Computed values

Calculations on the Ti-Au-Zn-Al compound TiAuZnAl in No. 47 (in the unit cell of TiAuZnGa) with r2SCAN+SOC yield a density of states N(E) averaged over approximately EF ± 0.2 eV of 0.498 states/eV per atom and a ⟨vF⟩ of 4.731 10⁵ m/s.

Calculations on As4S3O in No. 1 ((001) biaxial strain, ε∥ = +3%, ε⊥ = 0) with PET-OMAD-S+D3(BJ) (machine-learned potential) (remark: without LO-TO splitting) yield a top zone-centre optical mode of 490 cm⁻¹.

Calculations on NaBa4CuC2O10 in No. 121 (pressure: 6 GPa) with MGGAC yield a computed Eg^dir of 2.348 eV.

With LDA, we obtain for Rb2KAt3 in No. 164 a frequency of the lowest Γ-point optical mode (negative values denote imaginary frequencies) of 36.32 cm⁻¹.

Calculations on Au2AsPO8 in C2 with PBEsol+D3(BJ) yield a computed Eg^dir of 1.801 eV.

Calculations on Nb3Mo5 in Im-3m with PET-OMAD-S (machine-learned potential) yield a bulk modulus K of 217 GPa.

Calculations on strontium titanium nitride (SrTiN2) in No. 122 with PBEsol yield a mh* (harmonic average over directions) of 1.260 m_0, an elastic stiffness coefficient c11 of 232.2 GPa, an elastic stiffness coefficient c12 of 73.58 GPa, an elastic stiffness coefficient c13 of 85.57 GPa, an elastic stiffness coefficient c33 of 89.78 GPa and an elastic stiffness coefficient c44 of 53.80 GPa.

With PBEsol, we obtain for titanium niobium aluminum carbide (TiNb2AlC2) in No. 156 a cell volume per atom of 12.9 Å³ per atom.

With evGW@r2SCAN, we obtain for Sr6S5Te in C2/m a computed Eg^dir of 4.438 eV.

With BLYP, we obtain for Mg2Cd3S4Se in Imm2 (-0.75% biaxial strain in the (001) plane) a cell volume per atom of 26.9 Å³ per atom.

With SCAN0, we obtain for hafnium tin oxide (Hf3SnO8) in No. 121 a computed Eg^dir of 6.829 eV.

Calculations on CsKNa2Te2 in P4mm with HSE06 yield a computed VBM–CBM gap of 2.68 eV.

Calculations on Ba2NF in No. 166 (under biaxial strain of +0.8% in the (0001) plane) with HSEsol+SOC yield a computed VBM–CBM gap of 1.80 eV.

Calculations on TaTe2 in R3m with r2SCAN+rVV10 (remark: without LO-TO splitting) yield a top zone-centre optical mode of 199 cm⁻¹.

Calculations on Ba2CdO3 in Immm with r2SCAN yield a mh* (harmonic average over directions) of 1.286 m_0.

With r2SCAN, we obtain for the Ta-Rh-Cu compound TaRh2Cu in No. 225 a cell volume per atom of 14.2 Å³ per atom.

With HSE06, we obtain for Sn2CSi in No. 187 a frequency of the lowest Γ-point optical mode (negative values denote imaginary frequencies) of 44.68 cm⁻¹.

Calculations on γ-GeSi2N4 (pressure: 7.5 GPa) with PBEsol+D3(BJ) yield a cell volume per atom of 8.5 Å³ per atom.

Calculations on rubidium niobium sulfide (RbNbS2) in No. 187 with MACE-MPA-0+D3(BJ) (machine-learned potential) yield a frequency of the lowest Γ-point optical mode (negative values denote imaginary frequencies) of 76.13 cm⁻¹.

Calculations on TlCl2Br in No. 8 with r2SCAN+D3(BJ) (remark: without LO-TO splitting) yield a top zone-centre optical mode of 242 cm⁻¹.

Calculations on the Mg-Pd-Sn compound Mg2Pd2Sn in No. 71 with PET-OMat-S (machine-learned potential) yield a frequency of the lowest Γ-point optical mode (negative values denote imaginary frequencies) of 29.76 cm⁻¹.

With LDA, we obtain for LaRu2SiGeN in No. 107 (remark: doubtful: it includes the strain energy of another functional's geometry) a LaRu2Si2N–LaRu2Ge2N mixing energy (I4/mmm endmembers as reference) of -0.805 meV/atom.

Calculations on Al3P2As in No. 44 with mBEEF yield a ΔHf of -0.74 eV/atom.

Calculations on indium gallium phosphide (InGa2P3) in No. 36 with r2SCAN yield a mass per unit volume of 4.375 g/cm^3, an average nearest-neighbor distance of 2.389 Å, an a of 3.939 Å, a unit-cell edge length b of 20.56 Å, a c lattice constant of 6.508 Å and an average distance from the P site to its 4 nearest neighbors of 2.428 Å.